## Fe2CoMn3 (No. 10)
r2SCAN results
remark: doubtful
density of electronic states g(E) within roughly 0.4 eV on either side of the Fermi level: 1.097 states/eV per atom
largest local magnetic moment (spin contribution): 2.609 μB

## Ti5VAlC3 (R3m), +0.5% uniaxial strain along [0001]
PBEsol results
unit-cell parameter a: 3.001 angstrom
unit-cell edge length c: 48.66 angstrom
D_calc: 4.636 g/cm3
average distance from each atom to its closest neighbor: 2.234 angstrom
shortest Ti–X distance (X in the first shell): 2.046 angstrom
distance from Ti to its farthest first-shell neighbor: 2.167 angstrom

## TlVF8 (Amm2)
HSE06 results
electron band mass: 0.55 m₀

## CaNbVO6 (P-1), P-1 order with 67% unlike pairs
Hartree-Fock results
median optical transition energy: 17.86 eV

## Cu4PtNi (Pm)
r2SCAN results
Cu-site bond length averaged over the 12 nearest neighbours: 2.571 angstrom

## C6H14N4O6 (No. 14)
HSE06+D3 results
shortest C–X distance (X in the first shell): 1.087 angstrom
distance from C to its farthest first-shell neighbor: 1.336 angstrom

## Hf2MoPt (No. 123)
RPA@r2SCAN results
formation energy per atom: -0.64 eV per atom

## Fe5Pt4Ni (No. 123)
PBEsol results
bulk elastic modulus: 227 GPa

## Cu2ZnTiS2Se2 (No. 5)
r2SCAN results
energy relative to the ordered Fmm2 structure: -0.576 meV per atom

## Cs2AuP (No. 63)
MS2 results
electron band mass: 0.43 m₀

## Ag5Zn3 (No. 10)
PBEsol results
remark: without LO-TO splitting
ω_max(Γ): 186 1/cm

## BaTi2O5 (No. 62), +0.75% (100) biaxial strain
r2SCAN results
E_strain: 0.881 meV per atom
mean in-plane stress σ∥ (positive = tensile): 1.511 GPa

## MgY2 (No. 139), +0.75% (100) biaxial strain
PET-OMat-S (machine-learned potential) results
mean atomic volume: 29.3 Å^3/atom

## Mg2Sc2O5 (No. 194)
HSE06 results
unit-cell parameter a: 3.355 angstrom
unit-cell edge length c: 22.58 angstrom
D_calc: 3.298 g/cm3
average distance from each atom to its closest neighbor: 1.996 angstrom
shortest Sc–X distance (X in the first shell): 1.937 angstrom
distance from Sc to its farthest first-shell neighbor: 2.183 angstrom

## Cu5Hg (Cmmm)
MACE-MPA-0 (machine-learned potential) results
minimum optical phonon frequency ω_min at the Γ point (imaginary modes negative): 79.74 1/cm

## Cd2Hg2Se3Te (No. 160)
PET-OMat-S (machine-learned potential) results
remark: without LO-TO splitting
ω_max(Γ): 172 1/cm

## GaBAs2 (R3m)
vdW-DF3-opt2 results
formation energy per atom: 0.05 eV per atom

## CaMgCu2Al2 (No. 164)
SevenNet-0 (machine-learned potential) results
Voigt–Reuss–Hill shear modulus: 25.56 GPa
Young's modulus (Voigt–Reuss–Hill average): 67.53 GPa
c11: 120.5 GPa
c12: 62.33 GPa
c13: 37.98 GPa
c33: 75.32 GPa

## TiVPtSe6 (Cm)
MS-B86bl results
net magnetization: 0.12 μB/atom

## Ti2Mo8AlNi (No. 2)
HSE06 results
density of electronic states g(E) within roughly 0.4 eV on either side of the Fermi level: 0.678 states/eV per atom

## Pb3Sn3Se4Te2 (No. 12)
PET-OMAD-S (machine-learned potential) results
mean atomic volume: 29.1 Å^3/atom

## Bi2AsSeCl (I-4m2), at 0.5 GPa
LDA results
theoretical band gap Eg: 0.00 eV

## YScN2 (No. 5)
PBEsol results
mean atomic volume: 12.8 Å^3/atom

## Mn8Co10NiPd (No. 139), -1.2% (001) biaxial strain
PET-OMat-S (machine-learned potential) results
E_strain: 2.447 meV per atom
mean in-plane stress σ∥ (positive = tensile): -2.806 GPa